Computed values

formula & case & functional & remark & E_B(Ga 2p) − ⟨E_B(Ga 2p, defect-free film)⟩ [eV] \\
\hline
low-density a-InGaZnO₄ (ρ = 5.53 g/cm³) & Ga atom (with a share of the trapped electrons; neighbours O at 1.84, 1.92 and 1.92 Å; nearest metal Zn at 2.51 Å; 1.67 Å from the defect) at an O vacancy (charge 0; the missing O was bonded to 1 In, 2 Ga and 1 Zn; nearest metals Ga at 1.7 Å, Zn at 1.8 Å, In at 2.4 Å, Ga at 2.5 Å and Ga at 3.4 Å) & r2SCAN ΔSCF & not checked against measurements; a learned potential made the glass & -0.70 \\